Calculated properties

According to r²SCAN+rVV10, perovskite-type SrTiO₃ in which calcium replaces 6 of the strontium atoms and zirconium replaces 6 of the titanium atoms in 8 formula units (stress-free P1 structure, one SQS configuration) (remark: not checked against measurements) has an effective coordination number (ECoN) of Ca of 6.7, a maximum displacement of calcium atoms from their ideal sites of 0.34 angstrom, an average Zr–ligand bond length of 2.090 angstrom, a smallest nearest-neighbor distance around Zr of 2.054 angstrom, an effective coordination number (ECoN) of Zr of 6 and a maximum displacement of zirconium atoms from their ideal sites of 0.06 angstrom.